First-principles data

According to r2SCAN shifted to the HSE06 gap, NaCaAlSi2O7 (Cmm2) has a refractive index at 589 nm (along a) of 1.60, a refractive index at 589 nm (along b) of 1.61 and a refractive index at 589 nm (along c) of 1.62. In experiments on NaCaAlSi2O7 (sodium melilite, P-421m), the refractive index is 1.58 (at 589 nm, in the basal plane) and the refractive index is 1.575 (at 589 nm, along c).

At the DFT-r2SCAN level, tetragonal Y2Sc2BiP (yttrium scandium bismuth phosphide) (I4mm, #107) shows a largest spin moment within a sphere of 0.40 μB.

At the r2SCAN+rVV10 level, Pb(NH3)2F2 (C2/m) shows an electron density of states mass of 1.1 m_e, an effective density of conduction states at 300 K of 3.1e+19 per cm³, a distance to the next conduction band of 1.68 eV, a hole mass of 1.6 m_e, a hole density of states mass of 3.2 m_e and an effective density of valence states at 300 K of 1.4e+20 per cm³.

At the DFT-r2SCAN level, monoclinic PtY4AsSe2 (P2/m, #10) shows a states at Fermi level with spin-orbit coupling of 0.59 per eV per atom.

At the DFT-r2SCAN level, RhIrP6 (C2/m) shows a calculated band gap with spin-orbit coupling of 0.00 eV.

According to DFT-HSE06, LiIO3 (Pna21) has a calculated band gap of 5.28 eV. Experiment gives LiIO3 (P63) an optical gap of 4.0 eV (single crystal, approximate one-photon absorption edge).

At the r2SCAN + SOC level, Na4CoPd3O8 (C2/m) shows an orbital moments (spins along [1 0 −3], Co) of 0.019 μB and an orbital moments (spins along [0.61 0 1], Co) of 0.047 μB.

According to DFT-r2SCAN, monoclinic NpF4 (neptunium fluoride) (C2/c, #15) has a net moment of 0.00 μB/atom.